DFT results

| crystal | space group | functional | result |
|---|---|---|---|
| Ba7PdIr8F48 | P1 | DFT-HSE06 | calculated bandgap 1.06 eV |
| LiSr2Mg2GaN4 | C2/m | DD-RSH-CAM with spin-orbit coupling | calculated smallest vertical gap relative to the band gap E_g, both from DD-RSH-CAM 0.00 eV |
| TiMoAl2Si2 | F222 | DFT-r2SCAN | magnetic moment 0.00 μB/atom |
| Na26Li2Mg24RhBi25 | P4 | r²SCAN+rVV10 | modulus of rigidity (G) 13 GPa; Young's modulus E 33 GPa |
| SrNdGaO4 | Cmcm | r²SCAN, over all directions | m_e* 0.52 m0 |
| Ca16La7Sb8AsO48 | P1 | r²SCANh, of the electrons alone, at long wavelengths | n 1.910; birefringence 0.032 |
| Ra7Ba25O32 | Pm-3m | DFT-r2SCAN | density 6.58 g/cc; signed distance to the hull of all other phases (positive above) 7 meV per atom; energy of cohesion 5.08 eV atom⁻¹ |
| Cs2SnSe2S | C2/m | r²SCAN+rVV10, Reuss's bound at 300 K | r2SCAN Reuss-averaged bulk modulus at room temperature 14.1 GPa |